otherwise H-terminated Si(001)-(2×1), reaction SiH2Cl2(g) → SiHCl2* + H* (dissociative adsorption) at neighbouring atoms of two dimers in one row (bare Si and bare Si), cell cross-section 2.36 nm² parallel to the surface by transition-state theory on rev-vdW-DF2//r²SCAN+rVV10 (remark: r2SCAN+rVV10 missed its lab check on barriers; a barrierless path may exist) → log10 of the rate of crossing the barrier in s⁻¹ (from the gas at 1 Torr, per free site, 600 °C) 4.4, log10 of the rate of crossing the barrier in s⁻¹ (from the gas at 1 Torr, per free site, 800 °C) 4.0, log10 of the rate of crossing the barrier in s⁻¹ (from the gas at 1 Torr, per free site, 1000 °C) 3.8
hydroxylated α-cristobalite SiO2(101) (4.9 OH/nm², single silanols), etch step (*O)3SiBr + HF(g) → (*O)3SiF + HBr(g) (HF replacing Br), computational cell spanning 1.63 nm² in the surface plane by transition-state theory on HSE06-D3(BJ)//r²SCAN+rVV10 (remark: r2SCAN+rVV10 missed its lab check on barriers) → log10 of the rate of crossing the barrier in s⁻¹ (from the gas at 1 Torr, per free site, 25 °C) -17.0, log10 of the rate of crossing the barrier in s⁻¹ (from the gas at 1 Torr, per free site, 250 °C) -8.7, log10 of the rate of crossing the barrier in s⁻¹ (from the gas at 1 Torr, per free site, 600 °C) -4.2, log10 of the rate constant of crossing the barrier in s⁻¹ (from the adsorbed state, 25 °C) -14.9, log10 of the rate constant of crossing the barrier in s⁻¹ (from the adsorbed state, 250 °C) -3.2, log10 of the rate constant of crossing the barrier in s⁻¹ (from the adsorbed state, 600 °C) 3.1